Compound & Space group & Case & Theory & Result \\
\hline
Nb$_2$W$_4$C$_3$N$_3$ & P3m1 & - & TM & volume 10.6 Å3/atom \\
Cd5Zn3S7Te & Cm & - & PET-OMat-S (machine-learned potential) & Voigt–Reuss–Hill shear modulus 20.58 GPa; polycrystalline Young's modulus (Hill) 54.74 GPa; ν$_{VRH}$ 0.330; longitudinal wave velocity of the polycrystalline aggregate 4.181 km/s; aggregate shear-wave velocity V$_S$ 2.107 km/s; θ$_D$ from elastic constants 241.1 K \\
RbLiTeBr$_4$Cl$_2$ & C2 & - & MACE-MPA-0+D3(BJ) (machine-learned potential) & volume 33.6 Å3/atom \\
Cs$_4$Mg$_2$Cd$_2$Sb$_3$As & Fmm2 & P = 1.5 GPa & DFT-r2SCAN & a-axis lattice constant 9.553 Å; lattice parameter b 9.591 Å; unit cell dimension c 17.50 Å; crystallographic density D$_x$ 5.160 g cm⁻³; average distance from each atom to its closest neighbor 3.119 Å; minimum first-shell distance around Sb 2.906 Å \\
zinc tungsten selenide (ZnWSe$_4$) & P2$_1$2$_1$2 & - & DFT-r2SCAN & electronic density of states near the Fermi level (within about 0.4 eV) 0.438 states/eV per atom \\
indium gold aluminum germanide (In$_3$AuAl$_3$Ge$_2$) & P-62m & +2.4% biaxial (10-10) strain at constant perpendicular cell length & rev-vdW-DF2 & calculated electronic band gap 0.00 eV \\
lithium cadmium indium selenide (LiCd$_2$InSe$_4$) & I-42m & - & DFT-PBEsol & volume 27.1 Å3/atom \\
TaTi$_2$W$_3$Al$_2$ intermetallic & C2 & - & DFT-r2SCAN & calculated electronic band gap 0.00 eV \\